Computed values

When a (111) slab of Rb₂SbCl₆ (Fm3̄m, no. 225) (17.5 Å film) is calculated with PBEsol, the surface energy is 0.06 J/m2.

We ran PBE+rVV10L on a (010) slab of Hf₂TiCN₂ (Imm2, no. 44) (4.5 Å film) (remark: doubtful: it includes the strain energy of another functional's geometry) and found that its surface energy is 1.92 J/m2.

When a (100) slab of Co₂NiSi₆ (Immm, no. 71) (3.8 Å film) is calculated with PET-OMAD-S (machine-learned potential), the surface energy is 1.80 J/m2.

We ran MACE-MPA-0 (machine-learned potential) on a (111) slab of vacancy-ordered double perovskite Cs₂WCl₆ (Fm3̄m, no. 225) (6.1 Å film) and found that its surface energy is 0.07 J/m2.

When a (112̄0) slab of HfZrCN (P3m1, no. 156) (8.0 Å film) is calculated with PBE, the surface energy is 2.75 J/m2.

When a (100) slab of PdNiGe₂ (Pmn2₁, no. 31) (5.3 Å film) is calculated with PBE (remark: doubtful: it includes the strain energy of another functional's geometry), the surface energy is 1.18 J/m2.

We ran PBEsol on a (100) slab of ordered Hf₀.₅Ti₀.₅Si (Pmn2₁, no. 31) (5.5 Å film) and found that its surface energy is 2.11 J/m2.

We ran r²SCAN on a (110) slab of ZnPb (Pm3̄m, no. 221) (12.9 Å film) (remark: doubtful: it includes the strain energy of another functional's geometry) and found that its surface energy is 0.40 J/m2.

When a (101̄0) slab of hexagonal ReB₂ (10.1 Å film) is calculated with RPBE (remark: doubtful: it includes the strain energy of another functional's geometry), the surface energy is 3.01 J/m2.

We ran CHGNet 0.3.0 (machine-learned potential) on the (100) surface of ZrO2 (P42/nmc) (7.2 Å film) and found that its surface energy is 0.71 J/m2. Measurements on ZrO2 (tetragonal, P42/nmc) find a mean surface energy of 0.9 J/m² (powder, nanostructure, surface enthalpy, nanocrystalline, area from XRD crystallite size, oxide melt solution calorimetry).

We ran optB88-vdW on the (010) surface of ZrTiSi4 (Amm2) (7.2 Å film) (remark: doubtful: it includes the strain energy of another functional's geometry) and found that its surface energy is 2.00 J/m2.

When the (010) surface of MgZn2O3 (Cmc21) (17.0 Å film) is calculated with rigid-ion Morse (force field), the surface energy is 1.24 J/m2.

We ran PBEsol on a (110) slab of Heusler Ni₂MgSn (10.8 Å film) and found that its surface energy is 1.19 J/m2.

When a (100) slab of Fe₂CoNi (I4̄m2, no. 119) (5.3 Å film) is calculated with PBE, the surface energy is 2.35 J/m2.

When a (112̄0) slab of ZrTiInN (P6̄m2, no. 187) (8.0 Å film) is calculated with SevenNet-0 (machine-learned potential), the surface energy is 1.42 J/m2.

We ran LDA on a (001) slab of ordered Sn₀.₅Ge₀.₅O₂ (P2₁/c, no. 14) (10.2 Å film) (remark: doubtful: it includes the strain energy of another functional's geometry) and found that its surface energy is 1.83 J/m2.